First-principles data

Crystal, Symmetry, System, Theory, Result
weberite-type Y₃TaO₇, C222₁, "F on the O site, 8c site (0.18, 0.37, 0.54), most favorable growth conditions for this defect", r²SCAN with HSE06 band edges, defect formation energy at the valence band maximum (q = +1) -3.27 eV; defect formation energy at the valence band maximum (q = 0) 0.64 eV; defect formation energy at the valence band maximum (q = -1) 4.61 eV
MgAl₂SiN₄, I4̄2m, "Al vacancy, defect formation energy minimized over growth conditions", r²SCAN with HSE06 band edges, defect formation enthalpy with the Fermi energy at midgap 7.25 eV
copper zinc gallium telluride (Cu₂ZnGaTe₄), I4̄2m, "(101) surface, a half-occupied layer of Zn termination above Te", r²SCAN+rVV10, mean specific surface energy 0.61 J m-2; average isotropic surface stress (positive = tensile) 0.3 N/m
lanthanum iron oxide (La₃FeO₇), Cmcm, -, DFT-r2SCAN, minimum iron–oxygen bond distance d_min 1.85 Å; minimum lanthanum–oxygen bond distance d_min 2.30 Å